Simulation summary

- cubic Ni3Ge(110)/bcc Cr(110): r2SCAN+rVV10 ideal work of separation 4.41 J m⁻², closest atomic contact across the interface 2.29 Å, work function difference (film minus the substrate) -0.60 eV